{"formula": "germanium telluride (GeTe)", "sg": "Pnma", "case": "hole-type charge carriers", "xc": "r2SCAN+SOC", "remark": "The undoped crystal's own electrons and holes change the coefficient by 10 μV/K or more up to 10¹⁹ per cm³ at 600 K and up to 10²⁰ at 900 K, and the second set's often at heavier doping and lower temperature too. Those values, of which some even have their sign reversed, hang on the gap, and on giving electrons and holes the same relaxation time. r2SCAN usually makes a gap too narrow. HSE06 gives these bands a gap of 0.48 eV", "peak thermoelectric power factor per relaxation time at room temperature [×10¹⁰ W/(m K² s)]": 6.4, "peak thermoelectric power factor per relaxation time at 600 K [×10¹⁰ W/(m K² s)]": 20, "peak thermoelectric power factor per relaxation time at 900 K [×10¹⁰ W/(m K² s)]": 36}